The (001) surface of ScTiSi in P4/nmm (21.5 Å film) was studied in PBEsol, where its surface energy γ equals 1.12 J/m2.
Within r2SCAN+SOC, the Sc2Pt2Ga(100) surface in No. 71 (film 8.5 angstroms in thickness) (remark: doubtful: it includes the strain energy of another functional's geometry) is found to have a surface energy γ of 1.61 J/m2.
A neutral Mo vacancy in MoSeTe in No. 186 (supercell size: 24 atoms) was studied in r2SCAN+rVV10, where its mean outward relaxation of the nearest neighbours around the defect equals -0.049 Å and its largest displacement magnitude among host-lattice atoms equals 0.135 Å.
the CdZn3Se2Te2(11-20) surface in No. 156 (film 10.5 angstroms in thickness) was studied in HISS, where its calculated E_g equals 2.55 eV.
The (010) surface plane of BaSnO3 (barium metastannate) in No. 15 (film 10.4 angstroms in thickness) was studied in r2SCAN, where its surface energy γ equals 0.95 J/m2.
the K2AuAgO4(010) surface in No. 38 (film 10.7 angstroms in thickness) was studied in HSEsol, where its calculated E_g equals 1.70 eV.
Within PBEsol, the Zr3Rh2AuAl3(10-10) surface in No. 189 (film 12.5 angstroms in thickness) is found to have a work function Φ of 3.99 eV.
A neutral O interstitial in MgCu6O8 in No. 225 (relative to the pure elements, supercell of 30 atoms) was studied in r2SCAN+D3(BJ), where its formation enthalpy equals 0.76 eV.
Within PBEsol, InSnSb in No. 156 is found to have an electronic density of states near the Fermi level (within about 0.4 eV) of 0.410 states/eV per atom.
The (110) surface of Mg2SeTe in I-42d (17.5 Å film) was studied in HSE06, where its surface energy γ equals 0.41 J/m2.
Within HSE06, Al2SiS in I-42d is found to have a calculated E_g of 1.77 eV.
Within vdW-DF-C09, the (100) surface of TiV3 in P4/nmm (8.9 Å film) is found to have a work function Φ of 3.06 eV.